## model 3 of the SiO$_2$/Si(001) interface, Si atom (bonded to 4 Si at 2.34 to 2.35 Å; 2.6 Å from the defect's centre; 8.8 Å into the Si from the interface) at interstitial H (charge -1; 8.9 Å into the Si from the interface) in a stack
PBEsol ΔSCF on HSE06 geometries results
remark: atoms' shifts narrowly missed their lab check; one small model of the interface; the frozen core made Si's shifts 12% too large in test molecules
ΔBE(Si 2p) vs. the interior mean of defect-free Si: -0.51 eV
initial-state component of the Si 2p binding-energy shift, referenced to the average peak position inside the pristine silicon: -0.46 eV
final-state contribution to the Si 2p core-level shift relative to the mean line inside defect-free Si: -0.05 eV